B3LYP-D4/C-PCM predicts that the transition state in the aqueous cleavage of the Ga-O bond of Ga(OH)2(H2O)-OZn(OH)(H2O)2 (a cluster model of an oxide of In, Ga, Zn or Sn, such as IGZO or ITO) by acid hydrolysis with H3O⁺ (3 further explicit waters, etchant at 1 mol/L, hydrolysis; at this point: Ga-O forms, Ga-O breaks and H transfer) has a r(Ga–O_leaving) of 2.476 Å, an absolute value of the imaginary frequency of 161 1/cm, a d(Ga–O) of the forming bond of 2.000 Å and an angle between the forming bond and the leaving-group bond of 64 degrees.